DFT results

At the PET-OMat-S (machine-learned potential) level, Al₈N₂P₄SbAs (No. 42) shows a volume of 18.8 Å³ per atom.
According to TASK, stannite Ag2ZnSiSe4 (I-42m) (-0.5% biaxial strain in the (001) plane) has a computed smallest direct gap of 1.760 eV.
At the r2SCAN level, a freestanding sheet of WMoS₃Se (in-plane uniaxial ε = +2%, ⊥ shortest lattice translation, other dimensions kept constant) shows a hole mass (harmonic mean over directions) of 2.201 m_e, an energy relative to the unstrained cell of 5.022 meV/atom and a uniaxial stress, positive in tension of 2.641 N/m.
At the PBEsol level, Ni2Ru (P2/m) shows a net magnetic moment of 0.07 μB per atom.
At the HSE06 level, AgCdPS₄ (No. 82) (in the unit cell of NaCdPS₄) shows a mean distance to the nearest neighbour of 2.217 Å and a mean distance from the Ag site to its 4 nearest neighbours of 2.646 Å.
According to TPSS, LiNbPt₂ (No. 123) has a volume of 14.6 Å³ per atom.
According to HSE06, CaSiP₂O₈ (No. 15) (uniaxially strained by -2.4% along [001]) has a computed band gap of 7.80 eV.
At the MACE-MPA-0 (machine-learned potential) level, Ru₇Co (No. 187) shows an elastic constant C44 of 163.1 GPa, a Poisson's ratio (Hill average) of 0.251, a longitudinal speed of sound in a polycrystal of 7.018 km/s, a transverse speed of sound in a polycrystal of 4.047 km/s and an elastic Debye temperature of 561.0 K.
At the Tersoff (force field) level, Si₇C (No. 6) (ε_biax = +3% in the (100) plane) shows an energy relative to the unstrained cell of 22.88 meV/atom and a mean in-plane stress, positive in tension of 6.891 GPa.
At the HSE06 level, KLaFeCl₆ (No. 149) (in the unit cell of KYFeCl₆) shows a net magnetic moment of 0.44 μB per atom.
Experiment gives TiO2 (I41/amd) a smallest direct gap of 3.5 eV (anatase). According to mBEEF, anatase titanium(IV) oxide (No. 141) has a computed smallest direct gap of 2.926 eV.
At the GW (G₀W₀@r²SCAN) level, NaBaHgBi (No. 216) ((111) in-plane biaxial strain of +1.5%, no out-of-plane cell relaxation) shows a computed band gap of 1.21 eV.